Sn4MgZnO6 (space group Pm) by GGA-PBEsol => onset of strong absorption (10 per μm) 1.521 eV, reflectance at 589 nm 28.34 %, refractive index at 589 nm 2.945, extinction coefficient at 589 nm 0.935, refractive index at 193 nm 1.644, extinction coefficient at 193 nm 1.107
Na2CdSiSe4 (space group I-4) by GGA-PBEsol => electron effective mass 0.22 electron masses
MgYCu (space group Pbcm), Au_{Mg}, 1/8 substitution by AM05 => density of states within about 0.4 eV of the Fermi level 0.702 states/eV per atom
AlB2-type niobium diboride (space group P6/mmm), Au_{Nb}, 1/8 substitution by r2SCAN meta-GGA => lattice constant a 3.093 Å, lattice constant c 3.428 Å, mean distance from the doped site to its 12 nearest neighbours 2.558 Å, change in volume per atom 2.992 %